1. 4H-SiC, $\mathrm{Be_{Si}}$–$\mathrm{Mg_{Si}}$ pair, both defects at cubic (k) sites of the Si sublattice, net magnetic moment 0 μB at q = -2 and 1 μB at q = -3, not the lowest-energy form but a metastable one at q = -3: r2SCAN meta-GGA (remark: the spin is unsure; the pair isn't bound at some charges; other motions may carry the capture; such barriers missed their lab check, and real ones can be far lower) Marcus barrier height for hole trapping at the defect with charge -3 0.87 eV